Simulation summary

[the bands' velocities (r2SCAN, with PBEsol's spin-orbit correction)] orthorhombic LaSiSb (Cmcm, no. 63), spin-orbit: if heavy: r2SCAN plasma frequency = 4.55 eV
[the bands' velocities (r2SCAN, with PBEsol's spin-orbit correction)] orthorhombic Au4Ag3Pd5 (Pmm2, no. 25): r2SCAN plasma frequency = 4.28 eV
[the bands' velocities (r2SCAN, with PBEsol's spin-orbit correction)] Lu4SiSe3 (I4/mmm), spin-orbit: if heavy: r2SCAN plasma frequency = 4.61 eV
[DFT-r2SCAN] orthorhombic NiSmB4 (Cmmm, no. 65): r2SCAN plasma frequency = 3.55 eV, 300 K resistivity of 8-nm-wide square nanowires calculated with the r²SCAN functional = 34.2 μΩ cm, phonon contribution to the resistivity at 77 K (Ziman formula, r2SCAN meta-GGA) = 1.62 μΩ cm, r2SCAN Drude scattering time τ at 300 K = 13.5 fs, phonon-limited (1/ρ)(dρ/dT) at T = 300 K = 0.514 % per K, resistivity anisotropy ρ_max/ρ_min (r2SCAN) = 1.64